amorphous HfO2 with 6.7×10¹⁴ F atoms/cm², ligand transfer F* + SiHCl(CH3)2 → Cl* + SiHF(CH3)2, which hands Cl to a top Hf atom (originally bonded to 5 F and 1 O), 1.19 nm² cell
functional: r2SCAN+rVV10
remark: this method missed its lab check on barriers; a higher saddle may lie on the way; one patch of a glass that a learned potential made; the barrier may be largely the molecule's release from another site; the surface is metastable, as it has a lower form
activation barrier relative to the adsorbed state: 1.04 eV
TS energy relative to separated reactants: 0.02 eV
backward barrier from the adsorbed product state: 0.77 eV
Ea,overall (largest rise from any state to a later one, incl. desorption): 1.04 eV